Calculated properties

When an interstitial O defect in the near-interface region of an amorphous Al2O3/bixbyite In2O3(001) stack (0.4 Å into the amorphous Al2O3 from interface 2, bonded to 2 Al + 1 In at charge +2, bonded to 4 Al at charge -2) is calculated with TASK (remark: one site in one model; the defect moves or rebonds away from this site; its depth differs with its charge; the same calculation in HSE06 missed its lab check), the ε(0/-2) − E_VBM of bixbyite In2O3 is 1.63 eV.